Computed values

At the r2SCAN+rVV10 level, GeV₂Se₅ in P1̄, no. 2 (remark: the magnetic order is undecided) shows a net moment of 0.22 μB/atom.